{"formula": "t-lanthanum orthoniobate", "case": "p-type transport", "xc": "r2SCAN + SOC", "Seebeck coefficient S at T = 300 K and doping concentration 1e+18 cm⁻³ [uV/K]": 777, "Seebeck coefficient S at T = 300 K and doping concentration 1e+19 cm⁻³ [uV/K]": 579, "Seebeck coefficient S at T = 300 K and doping concentration 1e+20 cm⁻³ [uV/K]": 381, "Seebeck coefficient S at T = 300 K and doping concentration 1e+21 cm⁻³ [uV/K]": 186}